Calculated properties

Ag8SiS6 in Pna2_1, #33
functional: GGA-PBEsol
remark: it relaxed far from the starting structure
E_form: -0.20 eV/atom

Heusler Ru2MnSi in Fm-3m, #225
functional: PET-OMat (a learned potential that was trained on PBE), at its own relaxed structure and not DFT's
E_form: -0.44 eV/atom